Simulation summary

When a surface O atom (bonded to H, and to Sn of the adsorbate; 3.2 Å above the adsorbate-free surface's top heavy atom) beside reacted SnF4 (split into F3HOSn (with OH from the slab, on O) and F (on Al)) on hydroxylated α-Al₂O₃(0001) slab carrying 15.3 bridging OH groups per square nanometer of surface (θ = 0.73 nm⁻²) is calculated with r2SCAN on r2SCAN+rVV10 geometries (remark: other products may be lower; less sure, as electrons probably drifted into a level that the hole pulls down), the Bader charge of O (with the core hole, counting its charge) is -0.73 e. When Al on In's site next to Si on In's site in bixbyite In2O3 (Ia-3) (charge +1, on the In site with 6 O at 2.18 Å and the In site with 6 O at 2.13 to 2.23 Å) is calculated with r²SCAN, the Bader charge of O (one atom 1.4 Å from the defect's centre, the lower in value of 2 sorts there) is -1.50 e, the Bader charge of O (one atom 1.4 Å from the defect's centre, the higher in value of 2 sorts there) is -1.39 e, the Bader charge of O (one atom 2.5 Å from the defect's centre, the lower in value of 2 sorts there) is -1.48 e, the Bader charge of O (one atom 2.5 Å from the defect's centre, the higher in value of 2 sorts there) is -1.39 e, the Bader charge of O (one atom 2.6 Å from the defect's centre) is -1.49 e and the Bader charge of In (one atom 2.7 Å from the defect's centre) is 1.93 e. When an oxygen monovacancy next to a tin-on-silicon substitution (V_O–Sn_Si) in quartz (SiO₂) (No. 154) (charge state +2) is calculated with r²SCAN, the Bader charge of O (one atom 3.1 Å from the defect's centre) is -1.39 e, the Bader charge of Si (one atom 3.9 Å from the defect's centre) is 3.21 e, the Bader charge of Si (one atom 4.2 Å from the defect's centre) is 3.23 e, the Bader charge of O (one atom 4.5 Å from the defect's centre) is -1.57 e, the Bader charge of Si (one atom 4.6 Å from the defect's centre) is 3.21 e and the Bader charge of O (one atom 4.7 Å from the defect's centre) is -1.65 e. We ran r²SCAN on an oxygen self-interstitial next to a tungsten-on-indium substitution (Oᵢ–W_In) in InGaZnO₄ (No. 10) (+3 charge state, on the indium site bonded to 6 O at 2.17–2.23 Å and the oxygen site bonded to 1 Ga at 1.94 Å and 3 In at 2.21–2.23 Å, gallium and zinc arranged in rows) and found that its Bader charge of O (one atom 1.0 Å from the defect's centre) is -0.60 e, its Bader charge of O (one atom 2.0 Å from the defect's centre, the lower in value of 2 sorts there) is -1.22 e, its Bader charge of O (one atom 2.0 Å from the defect's centre, the higher in value of 2 sorts there) is -1.16 e, its Bader charge of O (one atom 2.1 Å from the defect's centre, the 3rd highest in value of 3 sorts there) is -1.24 e, its Bader charge of O (one atom 2.1 Å from the defect's centre, the 2nd highest in value of 3 sorts there) is -1.18 e and its Bader charge of O (one atom 2.1 Å from the defect's centre, the highest in value of 3 sorts there) is -0.67 e. When a silicon-on-zirconium substitution (Si_Zr) in monoclinic ZrO₂ (charge 0, atom: O with 1 Si at 1.64 Å and 2 Zr at 2.18 to 2.23 Å, 1.6 Å from the defect) is calculated with r²SCAN, the Bader charge of O (ground state) is -1.50 e and the change in the Bader charge of O (from the perfect crystal) is -0.20 e. We ran r2SCAN on r2SCAN+rVV10 geometries on a surface O atom (bonded to 2 Hf; 0.5 Å below the surface's top heavy atom; one of 2 alike) of clean amorphous HfO₂ (remark: one small patch, and a learned potential made the glass) and found that its Bader charge of O (ground state) is -1.22 e, its Bader charge of O (with the core hole, counting its charge) is -0.73 e and its range of the initial-state O 1s shifts over the like atoms (highest less lowest) is 0.25 eV. We ran r²SCAN on O trapped at a vacancy of Si in TiSi (Pnma) (O next to 5 Ti) and found that its Bader charge of O is -1.32 e and its Bader volume of O is 11.1 Å³. When an indium-on-gallium substitution (In_Ga) in monoclinic Ga₂O₃ (charge 0, on the Ga site with 6 O at 1.94 to 2.07 Å, atom: O with 2 Ga at 1.82 Å and 1 In at 2.07 Å, 2.1 Å from the defect) is calculated with r²SCAN, the Bader charge of O (ground state) is -1.30 e and the change in the Bader charge of O (from the perfect crystal) is 0.00 e. We ran r2SCAN on r2SCAN+rVV10 geometries on an O atom (in C3H5O2; bonded to C, and to Ti of the surface; one of 2 alike) of reacted EtCOOH (split into C3H5O2 (on Ti) and H (on Ti)) on clean TiN(100) (θ = 0.86 nm⁻²) (remark: other products may be lower) and found that its Bader charge of O (ground state) is -1.25 e, its Bader charge of O (with the core hole, counting its charge) is -0.76 e and its adsorbate's gain of Bader electrons with the core hole (which overstates the charge transfer) is 0.53. We ran r²SCAN on Cu on Zn's site next to interstitial H in wurtzite ZnO (P63mc) (charge 0) and found that its Bader charge of O (one atom 1.9 Å from the defect's centre) is -1.28 e, its Bader charge of O (mean over 3 atoms 2.2 Å from the defect's centre) is -1.24 e, its Bader charge of Zn (one atom 3.0 Å from the defect's centre) is 1.28 e, its Bader charge of O (one atom 3.0 Å from the defect's centre) is -1.27 e, its Bader charge of Zn (mean over 2 atoms 3.1 Å from the defect's centre) is 1.27 e and its Bader charge of Zn (mean over 2 atoms 3.2 Å from the defect's centre) is 1.28 e. When a nitrogen-on-oxygen substitution next to a carbon-on-oxygen substitution (N_O–C_O) in ordered Hf₀.₅Zr₀.₅O₂ (No. 7) (polar orthorhombic phase, alternating Hf and Zr (001) planes, charge state +3, at the O site coordinated by 2 Hf (2.04–2.13 Å) and 1 Zr (2.17 Å) and the O site coordinated by 2 Hf (2.13–2.25 Å) and 2 Zr (2.13–2.26 Å)) is calculated with r²SCAN, the Bader charge of O (one atom 3.9 Å from the defect's centre) is -1.33 e, the Bader charge of O (one atom 4.0 Å from the defect's centre) is -1.32 e and the Bader charge of O (one atom 4.7 Å from the defect's centre) is -1.30 e. We ran r²SCAN on a zinc-on-tin substitution next to a fluorine-on-oxygen substitution (Zn_Sn–F_O) in rutile SnO₂ (charge state -1) and found that its Bader charge of O (one atom 2.1 Å from the defect's centre) is -1.27 e, its Bader charge of O (mean over 2 atoms 2.3 Å from the defect's centre) is -1.26 e, its Bader charge of O (one atom 2.5 Å from the defect's centre) is -1.28 e, its Bader charge of Sn (one atom 2.5 Å from the defect's centre) is 2.59 e, its Bader charge of Sn (one atom 3.0 Å from the defect's centre) is 2.60 e and its Bader charge of O (one atom 3.1 Å from the defect's centre) is -1.29 e. We ran r2SCAN on r2SCAN+rVV10 geometries on a surface O atom (bonded to 2 H and Al; donating 2 H bonds to O; level with the surface's top heavy atom; one of 3 alike) of AlN(0001), with OH on three in four of the top Al atoms and H2O on the rest (remark: the slab has an unscreened polarization field; the surface is metastable, as it has a lower form) and found that its Bader charge of O (ground state) is -1.46 e, its Bader charge of O (with the core hole, counting its charge) is -0.89 e and its range of the initial-state O 1s shifts over the like atoms (highest less lowest) is 0.16 eV. We ran r2SCAN on r2SCAN+rVV10 geometries on an O atom (bonded to C and Ti; one of 3 alike) of gaseous (cyclopentadienyl)trimethoxotitanium (TiCp(OMe)3) (in the isolated-molecule limit) and found that its Bader charge of O (ground state) is -1.16 e, its Bader charge of O (with the core hole, counting its charge) is -0.69 e and its range of the initial-state O 1s shifts over the like atoms (highest less lowest) is 0.21 eV.